[r2SCAN with half a core hole] amorphous 10:1:1 indium-gallium-zinc oxide, O atom (neighbours In at 2.15 Å (which has 5 O), In at 2.15 Å (5 O), In at 2.16 Å (5 O), In at 2.26 Å (6 O)), quenched sample no. 5, free of defects, convolved with a 1 eV broadening function, energies calibrated on the observed peak of ZnO (remark: such values missed their lab check; a learned potential made the glass): E_onset (O K-edge, σ = 0.25 Mb) = 531.65 eV, center of gravity of the O K-edge absorption from 528 to 548 eV = 538.42 eV, O K-edge NEXAFS peak position (1st of 3) = 533.8 eV, energy position of oxygen K-edge XANES peak 2 of 3 = 536.5 eV, O K-edge XANES peak position (peak 3 of 3) = 538.6 eV
[r2SCAN with a full core hole] a-InGaZnO4 model prepared by cooling at 270 K/ps, O atom (neighbours Ga at 1.86 Å (which has 4 O), Ga at 1.88 Å (5 O), In at 2.22 Å (6 O)), quenched sample no. 7, free of defects, convolved with a 1 eV broadening function, energies calibrated on the observed peak of ZnO (remark: such values missed their lab check; a learned potential made the glass): E_onset (O K-edge, σ = 0.25 Mb) = 532.49 eV, center of gravity of the O K-edge absorption from 528 to 548 eV = 538.54 eV, O K-edge NEXAFS peak position (1st of 3) = 534.5 eV, energy position of oxygen K-edge XANES peak 2 of 3 = 539.3 eV, O K-edge XANES peak position (peak 3 of 3) = 546.1 eV
[r2SCAN with half a core hole] amorphous 2:3:1 indium-gallium-zinc oxide, O atom (neighbours In at 2.05 Å (which has 4 O), In at 2.08 Å (5 O), In at 2.11 Å (5 O)), quenched sample no. 7, free of defects, convolved with a 1 eV broadening function, energies calibrated on the observed peak of ZnO (remark: such values missed their lab check; a learned potential made the glass): E_onset (O K-edge, σ = 0.25 Mb) = 531.10 eV, center of gravity of the O K-edge absorption from 528 to 548 eV = 538.48 eV, O K-edge NEXAFS peak position (1st of 3) = 532.9 eV, energy position of oxygen K-edge XANES peak 2 of 3 = 536.7 eV, O K-edge XANES peak position (peak 3 of 3) = 538.5 eV
[r2SCAN with a full core hole] amorphous In-Zn oxide (In:Zn = 2:1), O atom (neighbours In at 2.15 Å (which has 6 O), In at 2.16 Å (5 O), In at 2.22 Å (6 O), Zn at 2.39 Å (5 O)), defect-free, quenched sample 5, 1 eV broadening, energy scale calibrated to ZnO's measured peak (remark: such values missed their lab check; a learned potential made the glass): E_onset (O K-edge, σ = 0.25 Mb) = 531.10 eV, center of gravity of the O K-edge absorption from 528 to 548 eV = 538.09 eV, O K-edge NEXAFS peak position (1st of 3) = 533.0 eV, energy position of oxygen K-edge XANES peak 2 of 3 = 537.9 eV, O K-edge XANES peak position (peak 3 of 3) = 544.1 eV
[r2SCAN with a full core hole] amorphous InGaO_x (In/Ga = 1/2), O atom (neighbours Ga at 1.91 Å (which has 5 O), In at 2.07 Å (5 O), In at 2.15 Å (7 O)), quenched sample no. 3, free of defects, convolved with a 1 eV broadening function, energies calibrated on the observed peak of ZnO (remark: such values missed their lab check; a learned potential made the glass): E_onset (O K-edge, σ = 0.25 Mb) = 531.77 eV, center of gravity of the O K-edge absorption from 528 to 548 eV = 538.67 eV, O K-edge NEXAFS peak position (1st of 3) = 533.3 eV, energy position of oxygen K-edge XANES peak 2 of 3 = 536.4 eV, O K-edge XANES peak position (peak 3 of 3) = 538.2 eV
[r2SCAN with half a core hole] amorphous GaZnO_x (Ga/Zn = 2/1), mean spectrum of 8 random O atoms, quenched sample no. 1, free of defects, convolved with a 1 eV broadening function, energies calibrated on the observed peak of ZnO (remark: such values missed their lab check; a learned potential made the glass): E_onset (O K-edge, σ = 0.25 Mb) = 532.84 eV, center of gravity of the O K-edge absorption from 528 to 548 eV = 539.25 eV, position of the only O K-edge absorption peak = 537.5 eV
[r2SCAN with half a core hole] amorphous 1:4:1 indium-gallium-zinc oxide, O atom (neighbours Ga at 1.85 Å (which has 4 O), Ga at 1.85 Å (4 O), Ga at 1.92 Å (5 O)), quenched sample no. 1, free of defects, convolved with a 1 eV broadening function, energies calibrated on the observed peak of ZnO (remark: such values missed their lab check; a learned potential made the glass): E_onset (O K-edge, σ = 0.25 Mb) = 533.58 eV, center of gravity of the O K-edge absorption from 528 to 548 eV = 539.42 eV, position of the only O K-edge absorption peak = 537.1 eV
[LAK with a full core hole on r2SCAN geometries] amorphous In-Ga oxide (In:Ga = 3:1), O atom (neighbours In at 2.07 Å (which has 6 O), In at 2.09 Å (6 O), In at 2.19 Å (6 O)), defect-free, quenched sample 8, 1 eV broadening, energy scale calibrated to ZnO's measured peak (remark: such values missed their lab check; a learned potential made the glass): E_onset (O K-edge, σ = 0.25 Mb) = 530.85 eV, center of gravity of the O K-edge absorption from 528 to 548 eV = 538.37 eV, O K-edge NEXAFS peak position (1st of 4) = 532.4 eV, energy position of oxygen K-edge XANES peak 2 of 4 = 538.3 eV, O K-edge XANES peak position (peak 3 of 4) = 544.7 eV, O K-edge XAS peak position (4th of 4 peaks) = 546.6 eV